r²SCAN+rVV10 predicts that TlSe-type thallium indium disulfide in #140 has an in-plane (ab) hole effective mass of 0.43 m0 and a hole effective mass along the c axis of 1.9 m0.

r²SCAN gives Ti$_{3}$ZnIn in #12 a volume scaling exponent of the magnetic moment of 4.17 and a hydrostatic bulk modulus of 102 GPa.

r²SCAN gives RhPtZn in #8 a ratio of absorption cross-section to particle volume for a small sphere suspended in water at wavelengths of 400 to 700 nm of 16 μm²/μm³ and a ratio of absorption cross-section to particle volume for a small sphere suspended in water at wavelengths of 700 to 1350 nm of 3.2 μm²/μm³.

r²SCAN+U+rVV10 predicts that Rb$_{2}$NaMnBr$_{6}$ in #225 has a Mn–Br nearest-neighbor distance of 2.56 angstrom, a Na–Br nearest-neighbor distance of 2.80 angstrom and a Rb–Br nearest-neighbor distance of 3.80 angstrom.

r²SCAN gives Ta$_{4}$Nb$_{4}$Tc in #139 a Ta–Tc nearest-neighbor distance of 2.77 angstrom and a shortest Nb–Nb distance of 2.82 angstrom.

r²SCAN+SOC gives C14H14N2O2S2 in P-1 a spin-orbit-induced spin splitting in the valence band of 0.00 meV, a valence-band spin-splitting constant of 0.00 eV Å, a spin splitting of the conduction band of 0.00 meV and a conduction-band spin-splitting coefficient α of 0.00 eV Å.

r²SCAN predicts that NaCuS$_{2}$ in #58 has a Cu–S nearest-neighbor distance of 2.21 angstrom and a Na–S nearest-neighbor distance of 2.85 angstrom.

r²SCAN predicts that NaSc(HPO₄)₂ in Cc has an effective mass of holes in the a direction of 5.0 m0 and a b-axis hole mass m$_{h}$,b of 36 m0.

r²SCAN+rVV10 gives Ra2SrN2 in P-3m1 a ratio of absorption cross-section to particle volume for a small sphere suspended in water at wavelengths of 400 to 700 nm of 14 μm²/μm³ and a ratio of absorption cross-section to particle volume for a small sphere suspended in water at wavelengths of 700 to 1350 nm of 4.5 μm²/μm³.

r²SCAN predicts that YAu$_{4}$Al$_{8}$Si in #139 has an electron occupation of the 3p subshell per silicon atom of 3.2 and a band center ε_3p − E$_{F}$ of occupied Si states of -3.77 eV.

r²SCAN gives Cm2O2S in P-3m1 a number of electrons in occupied 6d states per curium atom of 1.4, an occupied Cm 6d band center relative to the VBM of -3.07 eV, a number of electrons in occupied 5f states per curium atom of 7.1, an occupied Cm 5f band center relative to the VBM of -1.31 eV, an electron occupation of the 2p subshell per oxygen atom of 4.8 and a normalized first moment of the occupied O 2p projected density of states about the VBM of -2.94 eV.

r²SCAN predicts that Y$_{2}$AgGa$_{2}$ in #127 has an imaginary part of the interband dielectric function at 0.5 eV of 50, an imaginary part of the interband dielectric function at 0.75 eV of 35, an imaginary part of the interband dielectric function at 1 eV of 36, an imaginary part of the interband dielectric function at 1.25 eV of 26, an imaginary part of the interband dielectric function at 1.5 eV of 24 and an imaginary part of the interband dielectric function at 2 eV of 14.